Simulation summary

compound & space group & case & theory & remark & E_vac − EF [eV] \\
\hline
Pt3Cu(11-20) surface & R-3m & 6.8 Å thick film & GGA-PBEsol & - & 4.98 \\
Pb2SnS3(001) surface & Immm & 18.6 Å thick film & GGA-PBEsol & doubtful & 3.86 \\
Ti4AuZnC2(11-20) surface & P-6m2 & 4.5 Å thick film & HISS & - & 3.47 \\
Ta8Sn(110) surface & I4/mmm & 6.9 Å thick film & LDA & - & 4.64 \\
ZrTiAs2 & P63mc & (11-20) surface, 3.7 Å film & r²SCAN & - & 4.58 \\
Hf3Co2Cu(110) surface & P4/mmm & 8.9 Å thick film & v2-sregTM & - & 4.01 \\
ScCuIn & P-62m & (10-10) surface, 12.7 Å film & HISS & - & 3.80 \\
SrPd5Bi2 & - & (001)-oriented film, ≈12-Å-thick layer with the outermost Bi substituted by Pb, indices in the ordered crystal's lattice basis & SCAN+rVV10 & - & 4.21 \\
Tb2Mo3Si4(010) surface & P21/c & 10.2 Å thick film & GGA-PBEsol & - & 3.28 \\
Ta3Ge2 & P4/mbm & (100) surface, 13.6 Å film & WC & - & 4.44 \\
ZrTiN(010) surface & C2/m & 4.7 Å thick film & HSE & - & 3.22 \\
ScZr2Fe & Pnma & (110) surface, 7.7 Å film & LDA & - & 3.28 \\
Pt2Cu & - & (0001)-oriented film, roughly 13 Å in thickness, outermost Pt sites occupied by Ni & HSE12 & doubtful & 3.85 \\
AuInSn(110) surface & F-43m & 9.3 Å thick film & LDA & doubtful & 4.38 \\
LaPd6Te2(100) surface & I4mm & 8.2 Å thick film & r²SCAN & - & 4.18 \\
LaPd4Ge2(001) surface & P42/mnm & 7.9 Å thick film & r²SCAN & - & 3.93 \\